Computed values

O vacancy near the interface of an amorphous HfO2 layer on a WS2 monolayer, 1.1 Å into the amorphous HfO2 from interface 1
functional: TASK
remark: one site in one model; one charge is only metastable; the defect moves or rebonds away from this site; a lower structure may be missing; the same calculation in HSE06 missed its lab check
(+2/+1) charge transition level above the VBM of monolayer WS2: 3.73 eV